Calculated properties

With optB86b-vdW, we obtain for Mg$_{3}$Sc$_{2}$Au$_{2}$Zn [#115] (remark: doubtful: it includes the strain energy of another functional's geometry) a heat of formation of -0.50 eV atom⁻¹.
Calculations on ZrHf$_{2}$TaN$_{4}$ [#10] with OFR2 (remark: doubtful: it includes the strain energy of another functional's geometry) yield a heat of formation of -1.76 eV atom⁻¹.
With PBEsol, we obtain for ZnBi2F8 [C2/m] a heat of formation of -2.38 eV atom⁻¹.
Calculations on V$_{6}$N [#162] with r2SCAN+rVV10 (remark: doubtful: it includes the strain energy of another functional's geometry) yield a heat of formation of -0.34 eV atom⁻¹.
With HSE06, we obtain for SrHfNiAs2 [I-4m2] a heat of formation of -0.99 eV atom⁻¹.
Calculations on Ca$_{3}$Pd$_{2}$ [#71] with r2SCAN yield a heat of formation of -0.57 eV atom⁻¹.
With LDA, we obtain for LuFeO$_{3}$ [#167] (remark: doubtful: it includes the strain energy of another functional's geometry) a heat of formation of -2.53 eV atom⁻¹.
Calculations on HfTaTi$_{2}$N$_{4}$ [#65] with r2SCAN yield a heat of formation of -1.71 eV atom⁻¹.
With SevenNet-0 (machine-learned potential), we obtain for CaAl$_{3}$Zn [#107] a heat of formation of -0.27 eV atom⁻¹.
Calculations on AgBa2N [R3m, #160] with SCAN yield a heat of formation of -0.46 eV atom⁻¹.
Calculations on AlGa3N4 [Amm2] with r2SCAN yield a heat of formation of -0.84 eV atom⁻¹.
With WC, we obtain for Ba$_{2}$AgO$_{4}$ [#139] a heat of formation of -1.86 eV atom⁻¹.
Calculations on MgNbCuNi [F-43m] with LDA yield a heat of formation of -0.06 eV atom⁻¹.
With LDA, we obtain for Sb$_{4}$AsPS$_{4}$ [#8] (remark: doubtful: it includes the strain energy of another functional's geometry) a heat of formation of -0.22 eV atom⁻¹.
Calculations on HfVB$_{4}$ [#47] (1 + 1 superlattice) with TPSS yield a heat of formation of -0.85 eV atom⁻¹.
Calculations on TaWGeSi$_{3}$ [#99] with HSE06 yield a heat of formation of -0.30 eV atom⁻¹.